Within r²SCAN, YFe11Si (Imm2) is found to have a largest atomic moment of 2.94 μB, a magnetisation of 1.88 T, a size of the spin polarisation at Fermi level of 45 % and a lead of parallel spins over the best other order of 80 meV per magnetic atom.

Within r²SCAN, Hf<sub>4</sub>La<sub>3</sub>RbSb<sub>2</sub>Te<sub>2</sub>O<sub>24</sub> (P1) is found to have a density of 7.13 g/cm³, an energy above competing phases of 37 meV/atom and a cohesive energy of 5.94 eV/atom.

Within r²SCAN, Cu<sub>2</sub>AgO<sub>4</sub> (C2/m) is found to have a density of 6.53 g/cm³, a cohesive energy of 3.47 eV/atom and a states at Fermi level of 0.357 per eV per atom.

Co<sub>4</sub>Ge (R-3m) was studied in r²SCAN, where its largest atomic moment equals 1.94 μB, its magnetisation equals 1.40 T, its size of the spin polarisation at Fermi level equals 60 % and its lead of parallel spins over the best other order equals 72 meV per magnetic atom.

Within HSE, MgCs<sub>2</sub>GeTe<sub>4</sub> (Fddd) is found to have a calculated least direct gap of 1.37 eV and a calculated band gap with spin-orbit coupling of 1.20 eV.

Within HSE, ScAsO3 (P6322) is found to have a calculated least direct gap of 4.75 eV.

SbTeSe (C2/m) was studied in r²SCAN+rVV10, where its density equals 5.93 g/cm³, its energy above competing phases equals 25 meV/atom and its cohesive energy equals 2.84 eV/atom.

Within HSE, beryllium sulfate (BeSO<sub>4</sub>) (R-3) is found to have a calculated least direct gap of 8.88 eV.

The (001) face of Ni<sub>21</sub>B<sub>20</sub> (C2/m) was studied in r²SCAN, where its adsorption energy of whole CH4 in r2SCAN equals -0.45 eV.

Within r²SCAN, Zn<sub>2</sub>Pt<sub>2</sub>ScBa<sub>3</sub>O<sub>3</sub> (P4/nmm) is found to have a bulk modulus of 33 GPa.

KCsSe<sub>2</sub> (Pmc2<sub>1</sub>) was studied in G₀W₀@r²SCAN, where its calculated band gap by G0W0 equals 3.13 eV.

The (121) face of ReLa<sub>2</sub>O<sub>5</sub> (I4/m) was studied in r²SCAN+rVV10, where its ionization potential equals 4.8 eV.